According to PBEsol, a substitutional Mo impurity at the Gd site (Mo<sub>Gd</sub>) (site 2 of 2) in cubic Gd<sub>2</sub>O<sub>3</sub> (gadolinium oxide) in No. 206 (1 out of 16) has a unit-cell edge length a of 10.66 Å, a mean distance between the dopant and its 6 nearest neighbours of 2.171 Å and a change in cell volume per atom of -1.613 %.

At the r2SCAN level, a neutral La-on-Al antisite defect (La<sub>Al</sub>) (4-fold site) in tetragonal SnAl<sub>3</sub>Pt<sub>4</sub>La<sub>2</sub> in No. 115 (30-atom host supercell, chemical potentials taken from the elemental phases) shows a formation enthalpy of 0.8 eV.

At the r2SCAN level, triclinic MoTi<sub>5</sub> (110) in No. 2 (10.5 Å thick) shows a nearest-neighbor distance averaged over all atoms of 2.583 Å, an extent of the slab's atomic coordinates along the surface normal of 9.431 Å and a smallest interatomic separation of 2.320 Å.

At the HSE06 level, a substitutional Ga impurity at the Mg site (Ga<sub>Mg</sub>) in akimotoite (magnesium metasilicate) (1 out of 14) shows a substitution energy E<sub>sub</sub> of 5.2 eV.